Simulation summary

When the nickel indium antimonide Ni₇InSb₂ (I4/mmm) is calculated with r²SCAN, the unscreened Drude plasma frequency ħω_p is 4.20 eV, the lowest unscreened intraband plasma energy over electric-field directions is 3.87 eV, the first (lowest) plasmon energy is 16.37 eV, the LSPR quality factor −ε′/ε″ (λ = 633 nm) is 0.68, the solar absorptance of an opaque sample is 35 % and the visible transmittance T_vis at a film thickness of 10 nm is 32 %.
When the Sr-Pd-In compound Sr₂Pd₅In₄ (Fmmm) is calculated with r²SCAN, the unscreened Drude plasma frequency ħω_p is 3.39 eV, the lowest unscreened intraband plasma energy over electric-field directions is 2.80 eV, the first (lowest) plasmon energy is 9.03 eV, the LSPR quality factor −ε′/ε″ (λ = 633 nm) is 0.61, the solar absorptance of an opaque sample is 38 % and the visible transmittance T_vis at a film thickness of 10 nm is 40 %.
When the magnesium cobalt phosphide Mg₂Co₁₂P₇ (P-6) is calculated with r²SCAN, the unscreened Drude plasma frequency ħω_p is 1.51 eV, the lowest unscreened intraband plasma energy over electric-field directions is 1.31 eV, the first (lowest) plasmon energy is 21.93 eV, the solar absorptance of an opaque sample is 45 %, the visible transmittance T_vis at a film thickness of 10 nm is 23 % and the width of the energy range where the principal components of Re ε differ in sign is 0.00 eV.
When Zr6Pt2P (P-62m) is calculated with r²SCAN, the unscreened Drude plasma frequency ħω_p is 2.25 eV, the lowest unscreened intraband plasma energy over electric-field directions is 1.79 eV, the first (lowest) plasmon energy is 7.26 eV, the LSPR quality factor −ε′/ε″ (λ = 633 nm) is 0.36, the solar absorptance of an opaque sample is 39 % and the visible transmittance T_vis at a film thickness of 10 nm is 27 %.